Computed values

Q: What does HSE03 give for rhombohedral Si3C in R3m, #160 (under 2.5 GPa)?
A: The D(E) averaged from about 0.2 eV below to about 0.2 eV above E_F is 0.143 states/eV per atom.

Q: What does LDA give for Tl3BiSe4 in I4/mmm?
A: The D(E) averaged from about 0.2 eV below to about 0.2 eV above E_F is 0.455 states/eV per atom, the Hill-averaged shear modulus G_H is 16.86 GPa, the E_Hill is 45.82 GPa, the elastic stiffness coefficient c11 is 100.7 GPa, the elastic stiffness coefficient c12 is 40.06 GPa and the elastic stiffness coefficient c13 is 33.41 GPa.

Task: estimate the PBEsol result for V2TaMoSi4 in Pmm2.
Answer: D(E) averaged from about 0.2 eV below to about 0.2 eV above E_F 0.611 states/eV per atom, Hill-averaged shear modulus G_H 54.87 GPa, E_Hill 150.0 GPa, polycrystalline Poisson's ratio ν (Hill average) 0.367, polycrystalline longitudinal sound velocity 5.982 km/s and transverse acoustic velocity v_T in polycrystalline form 2.741 km/s

Q: What does r²SCAN+rVV10+SOC give for trigonal Ti2SSe2Te in P3m1, #156?
A: The D(E) averaged from about 0.2 eV below to about 0.2 eV above E_F is 0.322 states/eV per atom.